Computed values

Calculations on NiPt2Sc2Zn (space group Ibam) with r²SCAN yield a reflectance at 450 nm of 56 %, a reflectance at 550 nm of 59 %, a reflectance at 633 nm of 59 % and a reflectance at 650 nm of 59 %. With r²SCAN, we obtain for Ni2Y3 (space group R-3) a reflectance at 450 nm of 54 %, a reflectance at 550 nm of 58 %, a reflectance at 633 nm of 58 % and a reflectance at 650 nm of 58 %. With r2SCAN+rVV10, we obtain for Y6InGe2Te3 (space group C2/m) a reflectance at 450 nm of 34 %, a reflectance at 550 nm of 33 %, a reflectance at 633 nm of 35 % and a reflectance at 650 nm of 35 %. With r²SCAN, we obtain for Al3MnY2 (space group P63/mmc) a reflectance at 450 nm of 52 %, a reflectance at 550 nm of 55 %, a reflectance at 633 nm of 55 % and a reflectance at 650 nm of 55 %. With r²SCAN, we obtain for In5IrSc6 (space group Immm) a reflectance at 450 nm of 50 %, a reflectance at 550 nm of 48 %, a reflectance at 633 nm of 49 % and a reflectance at 650 nm of 49 %. Calculations on Ag2MgZr (space group P4/mmm) with r²SCAN yield a reflectance at 450 nm of 43 %, a reflectance at 550 nm of 41 %, a reflectance at 633 nm of 52 % and a reflectance at 650 nm of 56 %. Calculations on PdSc2Zn3 (space group Fmmm) with r²SCAN yield a reflectance at 450 nm of 49 %, a reflectance at 550 nm of 51 %, a reflectance at 633 nm of 62 % and a reflectance at 650 nm of 65 %. Calculations on Ba3In8Sn3 (space group Immm) with r²SCAN yield a reflectance at 450 nm of 66 %, a reflectance at 550 nm of 64 %, a reflectance at 633 nm of 63 % and a reflectance at 650 nm of 63 %.